Q: What does a collision-limit estimate on CCSD(T)//PBE0-D3(BJ) give for the gas-phase reaction PbI3 → PbI2 + I (remark: not checked against measurements)?
A: The log10 of an upper bound on the high-pressure rate constant in s⁻¹ (200 °C) is 10.6, the log10 of an upper bound on the high-pressure rate constant in s⁻¹ (300 °C) is 11.6 and the log10 of an upper bound on the high-pressure rate constant in s⁻¹ (400 °C) is 12.3.